Calculated properties

TiAs2O6Cl2 (space group P-3) was studied in HSE06+D3(BJ), where its V/N equals 19.2 Å³ per atom.